{"formula": "gaseous Mo(C2H4)", "case": "name: (ethylene)molybdenum", "xc": "binary-encounter-Bethe (BEB) theory on G0W0 levels//ωB97X-D3(BJ)", "remark": "not checked against measurements", "total electron-impact ionization cross section at 8 eV [Å²]": 0.361, "total electron-impact ionization cross section at 10 eV [Å²]": 1.71, "total electron-impact ionization cross section at 12 eV [Å²]": 3.18, "total electron-impact ionization cross section at 15 eV [Å²]": 5.33, "total electron-impact ionization cross section at 20 eV [Å²]": 8.37, "total electron-impact ionization cross section at 30 eV [Å²]": 11.9}
{"formula": "reaction SiH2Cl2* → SiH2Cl* + Cl* on Si-terminated IrSi(011) (axes b < a < c) precovered with 4.4 PF3 per nm²", "case": "A = 1.57 nm²", "xc": "harmonic transition-state theory on RPBE//rev-vdW-DF2", "remark": "the reactant is unbound in this method, so this means little", "log10 of the forward rate constant in s⁻¹ (200 °C)": -9.9, "log10 of the forward rate constant in s⁻¹ (300 °C)": -6.3, "log10 of the forward rate constant in s⁻¹ (400 °C)": -3.7}
{"formula": "Ta in place of Hf paired with N in place of O at the 180° domain wall on (100) in polar orthorhombic (Pca21) HfO₂", "case": "tetragonal pattern reversed, polar layers in register, charge 0, defect at (0, 0, 0) and (0.25, -0.25, 0.25) in the non-polar parent cell, 3-fold O site, one defect per 51 Å² of wall", "xc": "HSE06 on r2SCAN+rVV10 geometries", "remark": "not checked against measurements; the wall slides freely from some places", "binding energy to the wall (positive if they attract) [eV]": 0.116}
{"formula": "γ-InSe:Si (R3m) with 2% of In replaced by Si (3.4 × 10^20 cm^-3)", "case": "bulk layered, fixed cell of the undoped crystal (r2SCAN+rVV10), periodic neutral dopants, lower-half site (along z) with 3 Se and 1 In nearest neighbors, 3m site, SOC excluded", "xc": "TASK on r2SCAN+rVV10 geometries", "remark": "the same calculation in HSE06 missed its lab check; another form is close in energy, and other methods may prefer it", "theoretical change in the band gap (undoped host with as many electrons in jellium) [eV]": -0.012}
{"formula": "reaction of HCl with Hf(OH)F₂–OHf(OH)₃ (model compound for HfO₂) that cleaves the Hf–O linkage in aqueous solution", "case": "route starting with metal binding of the new group, in 1 M pre-associated etchant with 3 extra explicit solvent waters", "xc": "B3LYP-D4/C-PCM", "remark": "this method missed its lab check; the metal has fewer neighbors than in many solids, so may react far more easily than its film; the metal may hold too few waters; ωB97M-V's barriers on metals are below measured ones; forms with a further bridge, which can be much lower, were left out", "Gibbs energy rise at 25 °C (between the two points that set ωB97M-V's barrier) [kJ/mol]": 58.3}
{"formula": "CZr", "sg": "Fm3̄m", "case": "potassium diffusion via vacancies, Zr-site substitutional–vacancy pair, vacancy also on the Zr site", "xc": "optB86b-vdW on r2SCAN geometries", "remark": "not checked against measurements; a lower path may be missing; activation energies built on it missed their lab check", "migration barrier (in all three dimensions) [eV]": 4.54, "top of the highest hop in which the guest moves (above the lowest guest-vacancy pair) [eV]": 4.45}
{"formula": "an S vacancy with added F near the interface of amorphous Al2O3 on monolayer MoS2", "case": "1.5 Å into the monolayer MoS2 from interface 1", "xc": "HSE06+D3(BJ)", "remark": "one site in one model; shallow levels aren't counted", "stable charge with the Fermi level at the VBM of monolayer MoS2 [e]": 1, "stable charge with the Fermi level at the CBM of monolayer MoS2 [e]": -1}
{"formula": "splitting of H₂* into 2 H* on Al₃Sc(111) terminated by both Al and Sc, with Cl precoverage of 8.6 per nm²", "case": "A = 1.16 nm²", "xc": "optB88-vdW//rev-vdW-DF2", "remark": "the same calculation in rev-vdW-DF2 missed its lab check on clean surfaces' barriers; it binds differently on the clean surface", "energy of the transition state less that on the clean surface, both relative to the gas [eV]": 0.35}
{"formula": "reaction Ir(EtCp)(chd)* → Ir(EtCp)* + chd* on Ir(111) precovered with 3.7 NH per nm²", "case": "1.61 nm² cell, chd: 1,3-cyclohexadiene", "xc": "harmonic transition-state theory on rev-vdW-DF2", "remark": "this method missed its lab check on clean surfaces' barriers; the layer has a lower arrangement that the search missed; the search may have missed a lower arrangement of the layer; DFT didn't follow the whole path; may be too fast, as any rise to the separated fragments isn't counted", "log10 of the forward rate constant in s⁻¹ (200 °C)": -2.6, "log10 of the forward rate constant in s⁻¹ (300 °C)": 0.3, "log10 of the forward rate constant in s⁻¹ (400 °C)": 2.3, "log10 of the reaction probability per collision from the gas (300 °C, if the layer doesn't block it)": -9.8}
{"formula": "bare α-Al2O3(0001)", "case": "reaction SiCl4 → SiCl3* + Cl* (dissociative adsorption), simulation cell of area 1.37 nm²", "xc": "transition-state theory on HSE06-D3(BJ)//r2SCAN+rVV10", "remark": "r2SCAN+rVV10 missed its lab check on barriers", "log10 of the rate constant of crossing the barrier in s⁻¹ (from the adsorbed state, 300 °C)": 5.5, "log10 of the rate constant of crossing the barrier in s⁻¹ (from the adsorbed state, 400 °C)": 6.5}
{"formula": "substitutional Zr on the Ru site in amorphous Ru₅₀Zr₅₀", "case": "mean across local environments, one per site", "xc": "PBEsol on r2SCAN geometries", "remark": "not checked against measurements; a learned potential made the glass; only 1 site gave a value; sites were chosen for an easy hop of the host's atom", "barrier to hop into a neighbouring Ru vacancy [eV]": 0.91}
{"formula": "Al", "sg": "Fm3̄m", "case": "random distribution of Sn on the Al sublattice, 5.8 defects per 100 lattice sites", "xc": "DFT (PBEsol)", "density [g/cm³]": 3.18, "volume change from the perfect crystal with as many sites (uncertain by 0.5 points or more) [%]": 3.9}
{"formula": "otherwise bare Ge(001)-(2×1)", "case": "reaction GeH2* → GeH* + H* (decomposition of an adsorbed fragment; the group's H moves to a surface Ge atom that is bonded to its site) bridging neighbouring atoms of two dimers in one row (Ge and Ge), surface supercell of 2.56 nm²", "xc": "HSE06-D3(BJ)//r2SCAN+rVV10", "remark": "not checked against measurements; other bonds change too; the surface rearranged as it relaxed", "reaction energy [eV]": -0.52}
{"formula": "V_As near the interface of coherently strained Al₀.₂₅Ga₀.₇₅As on GaAs(001)", "case": "6.4 Å deep in GaAs, measured from interface 1, 4-fold coordinated by Ga", "xc": "TASK", "remark": "one site in one model; the defect moves or rebonds away from this site; not converged with the cell's size; the same calculation in HSE06 missed its lab check", "effective correlation energy U (charge -1) [eV]": 0.42, "effective correlation energy U (charge -2) [eV]": -0.43}
{"formula": "β-Si₃N₄(0001) with 6.0 × 10¹⁴ OH/cm² and 6.0 × 10¹⁴ NH/cm²", "case": "etch step (*N)2(*NH)Si(OH) + HF(g) + NH3(g) → (*N)2SiF(OH)···*NH2 + NH3(g) (HF adding across the Si-N back bond (to *NH), with NH3 as the proton's relay), in-plane cell area of 1.50 nm²", "xc": "r2SCAN+rVV10", "remark": "this method missed its lab check on barriers; a higher saddle may lie on the way; a lower path may exist; the saddle covers only a later part of the step; the surface is metastable, as it has a lower form", "transition-state energy (relative to the separated reactants) [eV]": 0.02}
{"formula": "amorphous form of InGaZnO₄", "case": "O atom (bonded to 1 In, 2 Ga and 1 Zn; 2.85 Å from the defect) at an O vacancy holding one H (charge -1; as H on metal; the missing O was bonded to 2 In, 1 Ga and 1 Zn; nearest metals In at 1.8 Å, Zn at 1.9 Å, Ga at 2.3 Å, In at 2.6 Å and Zn at 3.0 Å)", "xc": "LAK on r2SCAN geometries", "remark": "such values missed their lab check; a learned potential made the glass; it may ionize in a larger cell; metals trap two of the electrons, and in HSE06 such forms are almost never as stable as charge +1", "quadrupole coupling C_Q of ¹⁷O [MHz]": -2.69}
{"formula": "NTi₂", "sg": "P4₂/mnm", "case": "lanthanum diffusion via vacancies, Ti-site substitutional–vacancy pair, vacancy also on the Ti site", "xc": "optB86b-vdW on r2SCAN geometries", "remark": "not checked against measurements; the host rearranges differently round the pair and the lone vacancy", "solute-vacancy binding energy (positive if they attract) [eV]": 1.95}
{"formula": "aqueous reduction half-cell reaction [WO₂F(OH)(H₂O)₂] + H⁺ + e⁻ ⇌ [WOF(OH)₂(H₂O)₂]", "xc": "r2SCAN-D4/SMD//B3LYP-D4 with no outer waters", "remark": "the same calculation in ωB97M-V/SMD missed its lab check; the method's mean absolute error on like measurements is 0.26 V", "standard reduction potential vs SHE [V]": -0.84}
{"formula": "α-cristobalite SiO₂(101) slab bearing 4.9 single silanols (≡Si-OH) per square nanometer of surface", "case": "band of the Si-O stretch of O bonded to Hf and Si (mixed with the Hf-O stretch of O bonded to Hf and Si; one mode per cell) at the reacting site after the step O-HfCl3* + H → O-HfCl2* + HCl (earlier: HfCl4 binds at O-H and loses Cl as HCl), simulation cell of 1.6 nm²", "xc": "DFT (PBEsol)", "remark": "the product may have lower forms", "mean length of the stretching bonds [Å]": 1.619}
{"formula": "a-GaZnO (Ga:Zn = 5:1)", "case": "O atom (bonded to 3 Ga; 2.78 Å from the defect) at an O vacancy (charge +2; the missing O was bonded to 3 Ga; nearest metals Ga at 2.2 Å, Ga at 2.5 Å, Ga at 2.6 Å, Ga at 3.1 Å and Zn at 3.1 Å)", "xc": "HSE06 on r2SCAN geometries", "remark": "such values missed their lab check; a learned potential made the glass", "quadrupole coupling C_Q of ¹⁷O [MHz]": 4.45}
{"formula": "m-O₂Zr", "case": "point defect Rh_Zr, charge +1, spin 1, about C1 symmetry, nucleus: O with 1 Rh at 2.08 Å and 3 Zr at 2.18 to 2.32 Å, 2.08 Å from the atom with the most spin", "xc": "r2SCAN on HSE06 geometries", "remark": "in a test radical the isotropic part was over 25% off the all-electron value", "isotropic ¹⁷O hyperfine coupling a [MHz]": -2.91, "axial ¹⁷O hyperfine coupling b (A∥ = a + 2b) [MHz]": -2.75}
{"formula": "Co(0001) with 1.2 F/nm² on the terrace", "case": "etch step *CoF + *F → CoF2(g) (the Co is an adatom, and takes F from the terrace), cell area 0.84 nm²", "xc": "rev-vdW-DF2//r2SCAN+rVV10", "remark": "not checked against measurements; the open-shell product is less sure", "desorption energy of the gaseous product (from its lowest adsorbed form found) [eV]": 2.68}
{"formula": "O_i in a-Ga-Zn-O (Ga:Zn = 1:2)", "case": "at a site where it rests at charge 0 as a peroxide ion, with O bonded to Ga at 1.97 Å, Zn at 2.29 Å, and O bonded to Zn at 2.05 Å, Ga at 2.11 Å, Zn at 2.21 Å", "xc": "r2SCAN meta-GGA", "remark": "a learned potential made the glass; not checked against measurements, and a related check on crystals missed; a single hole may be bound too weakly; one site in one model", "effective correlation energy U [eV]": -0.27}
{"formula": "amorphous MgAl₂O₄ network", "case": "reaction Mg-O + HF → Mg-F + H-O of one molecule with one Mg-O bond, average of 3 typical bonds", "xc": "r2SCAN on r2SCAN+rVV10 geometries", "remark": "the same calculation in r2SCAN+rVV10 missed its lab check on reaction energies; a learned potential made the glass; the search is unsure in glasses with a metal; many such bonds gave no path", "reaction energy (from the free gas and the empty glass, negative if favourable) [eV]": -0.69}
{"formula": "interstitial O near the interface of SiO₂ on the polar faces of Al₀.₂₅Ga₀.₇₅N", "case": "0.5 Å into the amorphous SiO2 from interface 2, the N face, (000-1), of Al0.25Ga0.75N against SiO2, bonded to 1 Ga + 1 Si at charge +2, bonded to 1 Ga + 1 Si at charge -2", "xc": "HSE06 hybrid DFT", "remark": "one site in one model; the defect moves or rebonds away from this site; this method missed its lab check", "isotropic O-17 hyperfine coupling of the atom with the most spin (charge state +1) [MHz]": -55.5}
{"formula": "a-InZnO (In:Zn = 1:1)", "case": "Zn atom (neighbours O at 1.92, 1.95 and 1.99 Å; H at 1.62 Å; nearest metal Zn at 2.92 Å; 1.62 Å from the defect) at an O vacancy holding two H (charge 0; as two H on metals; the missing O was bonded to 3 In and 1 Zn; nearest metals Zn at 1.9 Å, In at 2.1 Å, In at 2.2 Å, In at 2.8 Å and In at 3.0 Å)", "xc": "LAK on r2SCAN geometries", "remark": "such values missed their lab check; a learned potential made the glass", "quadrupole coupling C_Q of ⁶⁷Zn [MHz]": -20.6, "field-gradient asymmetry η": 0.49}
{"formula": "reaction Al(hfac)(CH3)2* → Al(CH3)2* + hfac* on Al/Cu-terminated θ-CuAl2(101)", "case": "hfac: hexafluoroacetylacetonate", "xc": "harmonic transition-state theory on rev-vdW-DF2", "remark": "this method missed its lab check on barriers; the surface itself rearranges; no saddle, and the path may rise further", "log10 of the backward rate constant in s⁻¹ (300 °C, per site at unit coverages)": 11.5}
{"formula": "interstitial fluorine just below the rhodium (110) surface", "case": "1.6 fluorine atoms per nm², in the most stable of the sites lying 2.15 to 4.3 Å under the surface", "xc": "rev-vdW-DF2", "vibrational frequency of F in the fixed host (lowest of three modes) [cm⁻¹]": 387, "vibrational frequency of F in the fixed host (middle of three modes) [cm⁻¹]": 408, "vibrational frequency of F in the fixed host (highest of three modes) [cm⁻¹]": 485}
{"formula": "the reaction Al(N(CH3)2)3* → Al(N(CH3)2)2* + N(CH3)2* on Al-terminated RuAl(100) precovered with 2.5 (Cp) per nm²", "case": "1.61 nm² cell", "xc": "harmonic transition-state theory on rev-vdW-DF2", "remark": "this method missed its lab check on clean surfaces' barriers; may be too fast, as any rise to the separated fragments isn't counted", "log10 of the forward rate constant in s⁻¹ (200 °C)": 5.8, "log10 of the forward rate constant in s⁻¹ (300 °C)": 7.4, "log10 of the forward rate constant in s⁻¹ (400 °C)": 8.5}
{"formula": "interstitial Co in amorphous Si₄O₅N₂", "case": "0 charge state, average over supercells", "xc": "HSE06 on r2SCAN geometries", "remark": "not checked against measurements; a learned potential made the glass; charge or spin leaves the guest in some cells; an electronic state is unsure; a lower path may be missing", "barrier to migrate 10 Å from its lowest site [eV]": 2.07}
{"formula": "AlGa₃P₄", "sg": "P4̄3m", "case": "point defect Zn_Ga, ordered structure, atoms exchanged with the bulk elements", "xc": "rev-vdW-DF2 with HSE06 band edges", "remark": "not checked against measurements", "formation energy with Fermi level in mid gap [eV]": 0.33, "most stable charge with Fermi level in mid gap [e]": -1}
{"formula": "luzonite AlAs₄Ga₃", "case": "point defect Au_Al, chemically ordered alloy", "xc": "r2SCAN with HSE06 band edges", "remark": "such peaks were too low in GaN", "emission peak if radiative (hole capture at charge -2) [eV]": 0.73}